DFT results

* In2O3 in the amorphous phase, In atom (bonded to 5 O; to 6 O without the defect; 2.14 Å from the defect) at an O vacancy (charge +2; the missing O was bonded to 4 In; nearest metals In at 2.1 Å, In at 2.1 Å, In at 2.6 Å, In at 3.0 Å and In at 3.5 Å): r2SCAN (remark: such values missed their lab check, which had only other elements; a learned potential made the glass) C_Q(¹¹⁵In) 204 MHz, quadrupole asymmetry parameter η 0.70
* amorphous mixed oxide of indium, gallium and zinc in the atomic proportions 2:3:1, In atom (bonded to 5 O; to 6 O without the defect; 2.42 Å from the defect) at an O vacancy (charge 0; the missing O was bonded to 2 In and 2 Ga; nearest metals In at 1.9 Å, Ga at 1.9 Å, Ga at 2.4 Å, In at 2.4 Å and In at 3.6 Å): LAK on r2SCAN geometries (remark: such values missed their lab check, which had only other elements; a learned potential made the glass) C_Q(¹¹⁵In) 152 MHz
* amorphous In-Ga mixed oxide with a molar In-to-Ga ratio of 3:1, In atom (bonded to 5 O; 3.80 Å from the defect) at an O vacancy holding two H (charge 0; as two H on metals; the missing O was bonded to 4 In; nearest metals In at 2.2 Å, In at 2.2 Å, In at 2.2 Å, In at 2.4 Å and In at 3.7 Å): LAK on r2SCAN geometries (remark: such values missed their lab check, which had only other elements; a learned potential made the glass) C_Q(¹¹⁵In) 276 MHz
* amorphous mixed oxide of indium, gallium and zinc in the atomic proportions 3:2:1, In atom (bonded to 5 O; 3.61 Å from the defect) at an O vacancy holding one H (charge -1; as H on metal; the missing O was bonded to 1 In and 2 Ga; nearest metals Ga at 1.8 Å, In at 2.4 Å, Ga at 2.8 Å, In at 3.4 Å and Ga at 3.5 Å): LAK on r2SCAN geometries (remark: such values missed their lab check, which had only other elements; a learned potential made the glass; it may ionize in a larger cell; metals trap two of the electrons, and in HSE06 such forms are almost never as stable as charge +1) C_Q(¹¹⁵In) 188 MHz
* amorphous In-Ga-Zn oxide (In:Ga:Zn = 4:1:1), In atom (bonded to 6 O; 3.82 Å from the defect) at interstitial H (charge +1; as a hydroxyl; nearest metals Ga at 2.7 Å, Ga at 2.7 Å, In at 2.8 Å, In at 2.8 Å and In at 3.0 Å): LAK on r2SCAN geometries (remark: such values missed their lab check, which had only other elements; a learned potential made the glass) C_Q(¹¹⁵In) -137 MHz
* amorphous In-Zn oxide (In:Zn = 2:1), In atom (bonded to 5 O at 2.06 to 2.34 Å), defect-free, quenched sample 3: r2SCAN with semicore states (remark: such values missed their lab check, which had only other elements; a learned potential made the glass) C_Q(¹¹⁵In) -259 MHz
* amorphous In-Zn mixed oxide with a molar In-to-Zn ratio of 5:1, In atom (bonded to 5 O; 3.55 Å from the defect) at an O vacancy (charge +2; the missing O was bonded to 1 In and 2 Zn; nearest metals Zn at 2.0 Å, Zn at 2.1 Å, In at 2.3 Å, Zn at 3.2 Å and In at 3.6 Å): LAK on r2SCAN geometries (remark: such values missed their lab check, which had only other elements; a learned potential made the glass) C_Q(¹¹⁵In) -221 MHz
* amorphous In-Ga oxide (In:Ga = 1:1), In atom (bonded to 6 O; 3.00 Å from the defect) at interstitial H (charge +1; as a hydroxyl; nearest metals In at 2.6 Å, In at 2.6 Å, In at 3.0 Å, In at 3.4 Å and In at 3.4 Å): LAK on r2SCAN geometries (remark: such values missed their lab check, which had only other elements; a learned potential made the glass) C_Q(¹¹⁵In) 229 MHz
* amorphous mixed oxide of indium, gallium and zinc in the atomic proportions 2:1:3, In atom (bonded to 6 O; 2.72 Å from the defect) at an O vacancy (charge +2; the missing O was bonded to 2 In and 2 Zn; nearest metals Zn at 1.8 Å, In at 2.6 Å, Zn at 2.6 Å, In at 2.7 Å and In at 3.4 Å): r2SCAN (remark: such values missed their lab check, which had only other elements; a learned potential made the glass; includes a lasting rearrangement of the glass) C_Q(¹¹⁵In) -161 MHz, quadrupole asymmetry parameter η 0.67
* amorphous In-Ga oxide (In:Ga = 2:1), In atom (bonded to 7 O; 3.94 Å from the defect) at an O vacancy (charge +2; the missing O was bonded to 4 In; nearest metals In at 2.3 Å, In at 2.3 Å, In at 2.5 Å, In at 2.7 Å and Ga at 3.8 Å): r2SCAN (remark: such values missed their lab check, which had only other elements; a learned potential made the glass) C_Q(¹¹⁵In) -266 MHz, quadrupole asymmetry parameter η 0.56
* a-InGaZnO4 (cooling rate 270 K/ps), In atom (bonded to 6 O; 3.58 Å from the defect) at an O vacancy with one H 3.0 Å away (charge -1; as H on metal; the missing O was bonded to 1 In, 1 Ga and 1 Zn; the metals nearest to the vacant site are Zn at 1.6 Å, In at 2.0 Å, Ga at 2.5 Å, Zn at 3.1 Å and Zn at 3.5 Å): r2SCAN (remark: such values missed their lab check, which had only other elements; a learned potential made the glass; it may ionize in a larger cell; metals trap two of the electrons, and in HSE06 such forms are almost never as stable as charge +1; includes a lasting rearrangement of the glass) C_Q(¹¹⁵In) 314 MHz, quadrupole asymmetry parameter η 0.35
* amorphous In-Zn mixed oxide with a molar In-to-Zn ratio of 1:2, In atom (bonded to 5 O; to 6 O without the defect; 2.81 Å from the defect) at an O vacancy (charge +2; the missing O was bonded to 2 In and 2 Zn; nearest metals In at 2.4 Å, Zn at 2.5 Å, Zn at 2.7 Å, In at 2.8 Å and Zn at 2.9 Å): r2SCAN (remark: such values missed their lab check, which had only other elements; a learned potential made the glass; includes a lasting rearrangement of the glass) C_Q(¹¹⁵In) 196 MHz, quadrupole asymmetry parameter η 0.38
* amorphous In-Zn mixed oxide with a molar In-to-Zn ratio of 1:1, In atom (bonded to 6 O; 3.41 Å from the defect) at interstitial H (charge -1; as a hydroxyl; nearest metals In at 2.6 Å, In at 2.7 Å, In at 3.2 Å, In at 3.2 Å and In at 3.4 Å): HSE06 on r2SCAN geometries (remark: such values missed their lab check, which had only other elements; a learned potential made the glass; it may ionize in a larger cell; metals trap two of the electrons, and in HSE06 such forms are almost never as stable as charge +1) C_Q(¹¹⁵In) -95 MHz
* amorphous mixed oxide of indium, gallium and zinc in the atomic proportions 10:1:1, In atom (bonded to 6 O; to 5 O without the defect; 3.82 Å from the defect) at an O vacancy (charge 0; the missing O was bonded to 2 In and 1 Ga; nearest metals In at 1.7 Å, Ga at 1.8 Å, In at 2.6 Å, Zn at 3.7 Å and Ga at 3.8 Å): r2SCAN (remark: such values missed their lab check, which had only other elements; a learned potential made the glass) C_Q(¹¹⁵In) 310 MHz, quadrupole asymmetry parameter η 0.03
* amorphous In-Ga-Zn oxide (In:Ga:Zn = 1:4:1), In atom (bonded to 6 O; 2.81 Å from the defect) at interstitial H (charge +1; as a hydroxyl; nearest metals Ga at 2.4 Å, Zn at 2.5 Å, In at 2.6 Å, In at 2.8 Å and Zn at 3.4 Å): HSE06 on r2SCAN geometries (remark: such values missed their lab check, which had only other elements; a learned potential made the glass; the sign means little, as η is near 1) C_Q(¹¹⁵In) -169 MHz
* amorphous mixed oxide of indium, gallium and zinc in the atomic proportions 3:1:1, In atom (with a share of the trapped electrons; neighbours O at 2.15, 2.15, 2.21, 2.26 and 2.29 Å; nearest metal Ga at 3.02 Å; 2.08 Å from the defect) at an O vacancy (charge 0; the missing O was bonded to 4 In; nearest metals In at 1.8 Å, In at 2.1 Å, In at 2.4 Å, In at 2.6 Å and In at 3.8 Å): HSE06 on r2SCAN geometries (remark: such values missed their lab check, which had only other elements; a learned potential made the glass) C_Q(¹¹⁵In) 116 MHz, quadrupole asymmetry parameter η 0.36